Calculated properties

## ZnO (space group P63mc) with 1.39% Sb occupancy of the Zn sites (5.9×10²⁰ Sb atoms per cm³), without spin-orbit coupling, r2SCAN cell size and shape kept as before doping, periodically spaced neutral dopants, local point group 3m
LAK on r2SCAN geometries results
remark: the same calculation in HSE06 missed its lab check; another form is close in energy, and other methods may prefer it
Burstein–Moss shift of the undoped host at the same electron concentration in the rigid-band approximation: 0.923 eV
m*<sub>e</sub>,opt of the undoped host in the RBA at matched carrier density: 0.398 m₀
unscreened plasma energy E<sub>p</sub> for an equal density of conduction electrons in the frozen band structure of the undoped crystal: 1.43 eV

## hydrogen-doped R3m InGaZnO<sub>4</sub> with a dopant concentration of 3.1×10²¹ cm⁻³ (6.25% of the oxygen sites), crystal with Ga and Zn in separate layers, periodic array of neutral dopants, site beside 1 Ga and 3 Zn, at the undoped r2SCAN lattice, no spin-orbit coupling
HSE06 on r2SCAN geometries results
remark: this method missed its lab check
Burstein–Moss shift of the undoped host at the same electron concentration in the rigid-band approximation: 2.012 eV
m*<sub>e</sub>,opt of the undoped host in the RBA at matched carrier density: 0.637 m₀
unscreened plasma energy E<sub>p</sub> for an equal density of conduction electrons in the frozen band structure of the undoped crystal: 2.58 eV

## ZnO (P63mc) with Ti on 6.25% of the Zn sites (2.6×10²¹ cm⁻³), periodic array of neutral dopants, at the undoped r2SCAN lattice, no spin-orbit coupling
TASK on r2SCAN geometries results
remark: the same calculation in HSE06 missed its lab check; dopant states pin the Fermi level, so the carrier count is an estimate
Burstein–Moss shift of the undoped host at the same electron concentration in the rigid-band approximation: 1.728 eV
m*<sub>e</sub>,opt of the undoped host in the RBA at matched carrier density: 0.527 m₀
unscreened plasma energy E<sub>p</sub> for an equal density of conduction electrons in the frozen band structure of the undoped crystal: 2.34 eV

## Te-doped GaAs (F-43m, 8.1×10²⁰ cm⁻³, 3.7% of As sites substituted), regularly spaced neutral dopants, constrained to the pristine r2SCAN cell, no SO coupling
LAK on r2SCAN geometries results
remark: the same calculation in HSE06 missed its lab check; the sampled k-points may miss some valleys
blue shift of the absorption edge of the undoped host at the same electron concentration in jellium: 0.651 eV
optical mass m<sub>opt</sub> with the donors replaced by host atoms and jellium at the same free-electron count: 0.217 m₀
unscreened ħω_p (undoped host, same electron count, jellium background): 2.27 eV

## GaN (space group P63mc) with 2.08% Cd occupancy of the Ga sites (9.2×10²⁰ Cd atoms per cm³), regularly spaced neutral dopants, constrained to the pristine r2SCAN cell, no SO coupling
TASK on r2SCAN geometries results
remark: the same calculation in HSE06 missed its lab check
absorption-edge blueshift: -0.009 eV

## Si-doped InP (F-43m, 6.1×10²⁰ cm⁻³, 3.12% of P sites substituted), neutral dopants in a periodic supercell, lattice constants fixed at the undoped r2SCAN+rVV10 values, without SOC
TASK on r2SCAN geometries results
remark: the same calculation in HSE06 missed its lab check
absorption-edge blueshift: 0.233 eV
optical effective mass of holes m*<sub>opt</sub>: 0.499 m₀
unscreened plasma frequency: 1.30 eV

## Ge (Fd-3m) doped with 0.463 at.% substitutional Bi (2.0×10²⁰ cm⁻³), periodic charge-neutral doping, pristine r2SCAN lattice constants, SOC not included, using the L-valley conduction band edge
r2SCAN results
remark: the same calculation in HSE06 missed its lab check; the sampled k-points may miss some valleys
blue shift of the absorption edge of the undoped host at the same electron concentration in jellium: 0.298 eV
optical mass m<sub>opt</sub> with the donors replaced by host atoms and jellium at the same free-electron count: 0.135 m₀
unscreened ħω_p (undoped host, same electron count, jellium background): 1.44 eV

## F-43m phase of GaAs with Se-for-As substitution at 6.25% of the As positions (doping level 1.4×10²¹ cm⁻³), regularly spaced neutral dopants, constrained to the pristine r2SCAN cell, no SO coupling
LAK on r2SCAN geometries results
remark: the same calculation in HSE06 missed its lab check; the sampled k-points may miss some valleys
blue shift of the absorption edge of the undoped host at the same electron concentration in jellium: 0.743 eV
optical mass m<sub>opt</sub> with the donors replaced by host atoms and jellium at the same free-electron count: 0.248 m₀
unscreened ħω_p (undoped host, same electron count, jellium background): 2.76 eV

## lutetium-doped R3m InGaZnO<sub>4</sub> with a dopant concentration of 3.1×10²¹ cm⁻³ (25% of the zinc sites), ordered uncharged dopants in a crystal with separate gallium and zinc layers, r2SCAN-optimized lattice of the undoped material, spin-orbit effects ignored
r2SCAN results
remark: the same calculation in HSE06 missed its lab check
Burstein–Moss shift of the undoped host at the same electron concentration in the rigid-band approximation: 1.984 eV
m*<sub>e</sub>,opt of the undoped host in the RBA at matched carrier density: 0.659 m₀
unscreened plasma energy E<sub>p</sub> for an equal density of conduction electrons in the frozen band structure of the undoped crystal: 2.53 eV

## hexagonal ZnO (P63mc) with Hf substituting for 2.78% of the Zn atoms (1.2×10²¹ cm⁻³), regularly spaced neutral dopants, constrained to the pristine r2SCAN cell, no SO coupling
TASK on r2SCAN geometries results
remark: the same calculation in HSE06 missed its lab check
Burstein–Moss shift of the undoped host at the same electron concentration in the rigid-band approximation: 1.836 eV
m*<sub>e</sub>,opt of the undoped host in the RBA at matched carrier density: 0.543 m₀
unscreened plasma energy E<sub>p</sub> for an equal density of conduction electrons in the frozen band structure of the undoped crystal: 2.44 eV

## niobium-doped R3m InGaZnO<sub>4</sub> with a dopant concentration of 3.1×10²¹ cm⁻³ (25% of the indium sites), crystal with Ga and Zn in separate layers, periodic array of neutral dopants, at the undoped r2SCAN lattice, site symmetry 3m, no spin-orbit coupling
r2SCAN results
remark: the same calculation in HSE06 missed its lab check; another form is close in energy, and other methods may prefer it; dopant states pin the Fermi level, so the carrier count is an estimate
Burstein–Moss shift of the undoped host at the same electron concentration in the rigid-band approximation: 1.309 eV
m*<sub>e</sub>,opt of the undoped host in the RBA at matched carrier density: 0.453 m₀
unscreened plasma energy E<sub>p</sub> for an equal density of conduction electrons in the frozen band structure of the undoped crystal: 1.98 eV

## InP (F-43m) with Si on 3.7% of the P sites (7.3×10²⁰ cm⁻³), periodic array of neutral dopants, at the undoped r2SCAN+rVV10 lattice, no spin-orbit coupling
LAK on r2SCAN geometries results
remark: the same calculation in HSE06 missed its lab check
BM shift (undoped host, RBA, same hole density p): 0.347 eV
optical effective mass of the undoped host at the same hole concentration in the rigid-band approximation: 0.555 m₀
unscreened plasma frequency ħω_p (rigid-band model of the undoped host, same hole density): 1.34 eV

## S-doped InAs (F-43m, 6.6×10²⁰ cm⁻³, 3.7% of As sites substituted), neutral dopants in a periodic supercell, lattice constants fixed at the undoped r2SCAN+rVV10 values, without SOC
r2SCAN results
remark: the same calculation in HSE06 missed its lab check
Burstein–Moss shift of the undoped host at the same electron concentration in the rigid-band approximation: 1.449 eV
m*<sub>e</sub>,opt of the undoped host in the RBA at matched carrier density: 0.239 m₀
unscreened plasma energy E<sub>p</sub> for an equal density of conduction electrons in the frozen band structure of the undoped crystal: 1.95 eV

## C2/m β-Ga<sub>2</sub>O<sub>3</sub> with 4.17% Sn-for-Ga substitution (1.6×10²¹ dopants per cm³), dopants: neutral and periodic, site neighbors: 6 O, lattice: undoped r2SCAN, site symmetry: m, SOC: off
TASK on r2SCAN geometries results
remark: the same calculation in HSE06 missed its lab check
Burstein–Moss shift of the undoped host at the same electron concentration in the rigid-band approximation: 1.293 eV
m*<sub>e</sub>,opt of the undoped host in the RBA at matched carrier density: 0.492 m₀
unscreened plasma energy E<sub>p</sub> for an equal density of conduction electrons in the frozen band structure of the undoped crystal: 2.11 eV

## Si-doped GaAs (F-43m, 3.4×10²⁰ cm⁻³, 1.56% of As sites substituted), regularly spaced neutral dopants, constrained to the pristine r2SCAN cell, no SO coupling
LAK on r2SCAN geometries results
remark: the same calculation in HSE06 missed its lab check
BM shift (undoped host, RBA, same hole density p): 0.281 eV
optical effective mass of the undoped host at the same hole concentration in the rigid-band approximation: 0.410 m₀
unscreened plasma frequency ħω_p (rigid-band model of the undoped host, same hole density): 1.07 eV

## F-43m phase of InAs with Ge-for-In substitution at 6.25% of the In positions (doping level 1.1×10²¹ cm⁻³), neutral dopants in a periodic supercell, lattice constants fixed at the undoped r2SCAN+rVV10 values, without SOC
TASK on r2SCAN geometries results
remark: the same calculation in HSE06 missed its lab check; the sampled k-points may miss some valleys
blue shift of the absorption edge of the undoped host at the same electron concentration in jellium: 1.498 eV
optical mass m<sub>opt</sub> with the donors replaced by host atoms and jellium at the same free-electron count: 0.272 m₀
unscreened ħω_p (undoped host, same electron count, jellium background): 2.38 eV

## hexagonal ZnO (P63mc) with In substituting for 2.78% of the Zn atoms (1.2×10²¹ cm⁻³), regularly spaced neutral dopants, constrained to the pristine r2SCAN cell, no SO coupling
LAK on r2SCAN geometries results
remark: the same calculation in HSE06 missed its lab check
Burstein–Moss shift of the undoped host at the same electron concentration in the rigid-band approximation: 1.319 eV
m*<sub>e</sub>,opt of the undoped host in the RBA at matched carrier density: 0.469 m₀
unscreened plasma energy E<sub>p</sub> for an equal density of conduction electrons in the frozen band structure of the undoped crystal: 1.86 eV

## hexagonal GaN (P63mc) with O substituting for 2.78% of the N atoms (1.2×10²¹ cm⁻³), regularly spaced neutral dopants, constrained to the pristine r2SCAN cell, no SO coupling
TASK on r2SCAN geometries results
remark: the same calculation in HSE06 missed its lab check
Burstein–Moss shift of the undoped host at the same electron concentration in the rigid-band approximation: 1.516 eV
m*<sub>e</sub>,opt of the undoped host in the RBA at matched carrier density: 0.445 m₀
unscreened plasma energy E<sub>p</sub> for an equal density of conduction electrons in the frozen band structure of the undoped crystal: 1.95 eV

## β-Ga2O3 (C2/m) with H on 1.67% of the O sites (9.5×10²⁰ cm⁻³), periodic array of neutral dopants, site beside 3 Ga (1 of them tetrahedral), at the undoped r2SCAN lattice, site symmetry m, no spin-orbit coupling
TASK on r2SCAN geometries results
remark: the same calculation in HSE06 missed its lab check; another form is close in energy, and other methods may prefer it
Burstein–Moss shift of the undoped host at the same electron concentration in the rigid-band approximation: 0.982 eV
m*<sub>e</sub>,opt of the undoped host in the RBA at matched carrier density: 0.438 m₀
unscreened plasma energy E<sub>p</sub> for an equal density of conduction electrons in the frozen band structure of the undoped crystal: 1.73 eV

## monoclinic β-Ga<sub>2</sub>O<sub>3</sub> (C2/m) with 1.67% of the Ga atoms replaced by Si (6.3×10²⁰ cm⁻³), periodic neutral impurity centers, 4 O in the first coordination shell, pristine r2SCAN lattice vectors, non-SOC calculation
TASK on r2SCAN geometries results
remark: the same calculation in HSE06 missed its lab check
Burstein–Moss shift of the undoped host at the same electron concentration in the rigid-band approximation: 0.781 eV
m*<sub>e</sub>,opt of the undoped host in the RBA at matched carrier density: 0.406 m₀
unscreened plasma energy E<sub>p</sub> for an equal density of conduction electrons in the frozen band structure of the undoped crystal: 1.47 eV

## C2/m β-Ga<sub>2</sub>O<sub>3</sub> with 8.33% Hf-for-Ga substitution (3.2×10²¹ dopants per cm³), periodic neutral impurity centers, 6 O in the first coordination shell, pristine r2SCAN lattice vectors, non-SOC calculation
LAK on r2SCAN geometries results
remark: the same calculation in HSE06 missed its lab check
Burstein–Moss shift of the undoped host at the same electron concentration in the rigid-band approximation: 1.893 eV
m*<sub>e</sub>,opt of the undoped host in the RBA at matched carrier density: 0.587 m₀
unscreened plasma energy E<sub>p</sub> for an equal density of conduction electrons in the frozen band structure of the undoped crystal: 2.73 eV

## Zr-doped In<sub>2</sub>O<sub>3</sub> (Ia-3, 6.25% of In sites substituted, 1.9×10²¹ cm⁻³), periodically repeated neutral dopants, site with 6 O neighbors and point symmetry 2, r2SCAN lattice constants of the pristine host, no SOC
LAK on r2SCAN geometries results
remark: the same calculation in HSE06 missed its lab check; another form is close in energy, and other methods may prefer it
Burstein–Moss shift of the undoped host at the same electron concentration in the rigid-band approximation: 1.680 eV
m*<sub>e</sub>,opt of the undoped host in the RBA at matched carrier density: 0.463 m₀
unscreened plasma energy E<sub>p</sub> for an equal density of conduction electrons in the frozen band structure of the undoped crystal: 2.39 eV

## hexagonal ZnO (P63mc) with Zr substituting for 2.78% of the Zn atoms (1.2×10²¹ cm⁻³), regularly spaced neutral dopants, constrained to the pristine r2SCAN cell, no SO coupling
TASK on r2SCAN geometries results
remark: the same calculation in HSE06 missed its lab check
Burstein–Moss shift of the undoped host at the same electron concentration in the rigid-band approximation: 1.836 eV
m*<sub>e</sub>,opt of the undoped host in the RBA at matched carrier density: 0.543 m₀
unscreened plasma energy E<sub>p</sub> for an equal density of conduction electrons in the frozen band structure of the undoped crystal: 2.44 eV

## F-43m phase of GaAs with Te-for-As substitution at 6.25% of the As positions (doping level 1.4×10²¹ cm⁻³), regularly spaced neutral dopants, constrained to the pristine r2SCAN cell, no SO coupling
r2SCAN results
remark: the same calculation in HSE06 missed its lab check
Burstein–Moss shift of the undoped host at the same electron concentration in the rigid-band approximation: 0.962 eV
m*<sub>e</sub>,opt of the undoped host in the RBA at matched carrier density: 0.234 m₀
unscreened plasma energy E<sub>p</sub> for an equal density of conduction electrons in the frozen band structure of the undoped crystal: 2.84 eV

## Sn-doped In<sub>2</sub>O<sub>3</sub> (Ia-3, 6.25% of In sites substituted, 1.9×10²¹ cm⁻³), periodically repeated neutral dopants, site with 6 O neighbors and point symmetry -3, r2SCAN lattice constants of the pristine host, no SOC
r2SCAN results
remark: the same calculation in HSE06 missed its lab check; another form is close in energy, and other methods may prefer it
Burstein–Moss shift of the undoped host at the same electron concentration in the rigid-band approximation: 1.716 eV
m*<sub>e</sub>,opt of the undoped host in the RBA at matched carrier density: 0.463 m₀
unscreened plasma energy E<sub>p</sub> for an equal density of conduction electrons in the frozen band structure of the undoped crystal: 2.38 eV

## Zn-doped InAs (F-43m, 5.6×10²⁰ cm⁻³, 3.12% of In sites substituted), neutral dopants in a periodic supercell, lattice constants fixed at the undoped r2SCAN+rVV10 values, without SOC
r2SCAN results
remark: the same calculation in HSE06 missed its lab check
absorption-edge blueshift: 0.397 eV
optical effective mass of holes m*<sub>opt</sub>: 0.479 m₀
unscreened plasma frequency: 1.26 eV

## Se-doped InP (F-43m, 6.1×10²⁰ cm⁻³, 3.12% of P sites substituted), neutral dopants in a periodic supercell, lattice constants fixed at the undoped r2SCAN+rVV10 values, without SOC
LAK on r2SCAN geometries results
remark: the same calculation in HSE06 missed its lab check
Burstein–Moss shift of the undoped host at the same electron concentration in the rigid-band approximation: 0.891 eV
m*<sub>e</sub>,opt of the undoped host in the RBA at matched carrier density: 0.293 m₀
unscreened plasma energy E<sub>p</sub> for an equal density of conduction electrons in the frozen band structure of the undoped crystal: 1.70 eV

## Be-doped InAs (F-43m, 2.8×10²⁰ cm⁻³, 1.56% of In sites substituted), neutral dopants in a periodic supercell, lattice constants fixed at the undoped r2SCAN+rVV10 values, without SOC
r2SCAN results
remark: the same calculation in HSE06 missed its lab check
BM shift (undoped host, RBA, same hole density p): 0.247 eV
optical effective mass of the undoped host at the same hole concentration in the rigid-band approximation: 0.468 m₀
unscreened plasma frequency ħω_p (rigid-band model of the undoped host, same hole density): 0.904 eV

## Si-doped InAs (F-43m, 6.6×10²⁰ cm⁻³, 3.7% of In sites substituted), neutral dopants in a periodic supercell, lattice constants fixed at the undoped r2SCAN+rVV10 values, without SOC
LAK on r2SCAN geometries results
remark: the same calculation in HSE06 missed its lab check; the sampled k-points may miss some valleys
blue shift of the absorption edge of the undoped host at the same electron concentration in jellium: 1.323 eV
optical mass m<sub>opt</sub> with the donors replaced by host atoms and jellium at the same free-electron count: 0.253 m₀
unscreened ħω_p (undoped host, same electron count, jellium background): 1.90 eV

## 2H-MoTe<sub>2</sub> (P63/mmc) substitutionally doped with tantalum to 4.1×10²⁰ cm⁻³ (3.12% of the molybdenum sites), non-SOC calculation, bulk layered phase, ordered array of charge-neutral dopants, undoped lattice constants from r2SCAN+rVV10
TASK on r2SCAN+rVV10 geometries results
remark: the same calculation in HSE06 missed its lab check; the sampled k-points may miss some valleys
optical bandgap increase of the undoped host with as many holes in a homogeneous neutralizing background: 0.087 eV
Drude effective mass of the pure host with as many valence-band holes on a homogeneous negative background: 1.11 m₀
unscreened plasma energy E<sub>p</sub> of the host crystal with the same hole density compensated by jellium instead of dopant ions: 0.711 eV

## Si-doped InP (F-43m, 7.3×10²⁰ cm⁻³, 3.7% of In sites substituted), neutral dopants in a periodic supercell, lattice constants fixed at the undoped r2SCAN+rVV10 values, without SOC
LAK on r2SCAN geometries results
remark: the same calculation in HSE06 missed its lab check
Burstein–Moss shift of the undoped host at the same electron concentration in the rigid-band approximation: 0.924 eV
m*<sub>e</sub>,opt of the undoped host in the RBA at matched carrier density: 0.302 m₀
unscreened plasma energy E<sub>p</sub> for an equal density of conduction electrons in the frozen band structure of the undoped crystal: 1.82 eV

## Zn-doped InAs (F-43m, 6.6×10²⁰ cm⁻³, 3.7% of In sites substituted), neutral dopants in a periodic supercell, lattice constants fixed at the undoped r2SCAN+rVV10 values, without SOC
LAK on r2SCAN geometries results
remark: the same calculation in HSE06 missed its lab check
absorption-edge blueshift: 0.370 eV
optical effective mass of holes m*<sub>opt</sub>: 0.500 m₀
unscreened plasma frequency: 1.35 eV